DFT results

One CH4 molecule in GeSe2 with an amorphous structure (at rest in the lowest-energy site of one cell, centered 3.43 Å from the nearest atom of the pristine glass, shortest contact H–Se 2.87 Å) was studied in r2SCAN+rVV10 (remark: a learned potential made the glass), where its maximum guest harmonic frequency in the frozen-host approximation equals 3140 cm^-1, its harmonic wavenumber ν̃ of the 2nd highest guest mode in a rigid glass matrix equals 3130 cm^-1, its 3rd highest harmonic vibrational wavenumber of the guest in the rigid glass equals 3110 cm^-1, its 4th highest harmonic vibrational wavenumber of the guest in the rigid glass equals 3000 cm^-1, its 5th highest harmonic vibrational wavenumber of the guest in the rigid glass equals 1540 cm^-1 and its 6th highest harmonic vibrational wavenumber of the guest in the rigid glass equals 1530 cm^-1.
One CO2 molecule in GeS2 with an amorphous structure (at rest in the lowest-energy site of one cell, centered 3.4 Å from the nearest atom of the pristine glass, shortest contact O–S 3.19 Å) was studied in r2SCAN+rVV10 (remark: a learned potential made the glass), where its maximum guest harmonic frequency in the frozen-host approximation equals 2400 cm^-1, its harmonic wavenumber ν̃ of the 2nd highest guest mode in a rigid glass matrix equals 1350 cm^-1, its 3rd highest harmonic vibrational wavenumber of the guest in the rigid glass equals 630 cm^-1, its 4th highest harmonic vibrational wavenumber of the guest in the rigid glass equals 630 cm^-1, its 5th highest harmonic vibrational wavenumber of the guest in the rigid glass equals 90 cm^-1 and its 6th highest harmonic vibrational wavenumber of the guest in the rigid glass equals 60 cm^-1.